{"formula": "Zr4AlC3", "sg": "P63/mmc", "xc": "DFT-r2SCAN", "bulk modulus [GPa]": 163}
{"formula": "PbMg3Ti4O12", "sg": "R-3", "xc": "r2SCAN+rVV10", "depth of the self-trapped hole's level [eV]": 1.31}
{"formula": "TiRe3N6", "sg": "P63/mcm", "xc": "DFT-r2SCAN", "density [g/cm³]": 10.71, "energy above competing phases [meV/atom]": -12, "cohesive energy [eV/atom]": 6.06, "states at Fermi level [per eV per atom]": 0.38}
{"formula": "CaMg2Zr3N6", "sg": "R3m", "xc": "DFT-r2SCAN", "shear modulus [GPa]": 75, "Young's modulus [GPa]": 196}
{"formula": "HfW2N4", "sg": "Pbcn", "xc": "DFT-r2SCAN", "shear modulus [GPa]": 155, "Young's modulus [GPa]": 394}
{"formula": "InNbF8", "sg": "P-1", "xc": "optB86b-vdW", "volume [Å³ per atom]": 16.6}
{"formula": "(001) Sc4O5 surface", "sg": "I4/m", "xc": "DFT-r2SCAN", "work function [eV]": 1.73}
{"formula": "TiTaB2", "sg": "Cmcm", "xc": "DFT-r2SCAN", "magnetic moment [μB per atom]": 0.00}
{"formula": "(0001) La3Mg3Ni2Ag surface", "sg": "P-62m", "case": "ISPIN = 1", "xc": "DFT-PBEsol", "surface energy [J/m²]": 0.98}
{"formula": "Li3TaSe4", "sg": "P-43m", "xc": "r2SCAN+rVV10", "magnetic moment [μB per atom]": 0.00}
{"formula": "tungsten sulfoselenide", "sg": "Cm", "xc": "DFT-r2SCAN", "formation energy [eV per atom]": -0.76}
{"formula": "(01-11) Li2Ba2AgAsTe2 surface", "sg": "P3m1", "xc": "r2SCAN+rVV10", "surface energy [J/m²]": 0.52}
{"formula": "hafnium pentatelluride", "sg": "Cmcm", "xc": "optB86b-vdW", "density [g/cm³]": 6.80, "energy above competing phases [meV/atom]": -5, "states at Fermi level [per eV per atom]": 0.07, "experimental value": "density = 6.806 g/cm³ (298 K, pycnometry)"}
{"formula": "Sc3ZrAs4", "sg": "Pm-3m", "xc": "DFT-r2SCAN", "bulk modulus [GPa]": 102}
{"formula": "Na3TlLa3YSe8", "sg": "R-3m", "xc": "DFT-r2SCAN", "formation energy [eV per atom]": -1.91}
{"formula": "vanadium pentoxide", "sg": "Pnnm", "xc": "DFT-HSE06", "calculated band gap [eV]": 2.51, "experimental value": "V2O5 (Pmmn): band gap = 2.1 eV"}